hybrid DFT (HSE06) predicts that monoclinic HgCd2Se3 (space group Cc, #9) (-1.5% equibiaxial strain in (001)) has a calculated band gap of 0.9 eV.